Computed values

crystal	space group	case	theory	remark	highest Γ-point phonon frequency [cm⁻¹]
Ni₂PdS₄	Cmmm	under 6 GPa	GGA-PBEsol	without LO-TO splitting	322
AgCu₂Ga	P4/mmm	-	r²SCAN	doubtful: differences from other cells or methods may come from unequal k-meshes, smearings or other settings; without LO-TO splitting	207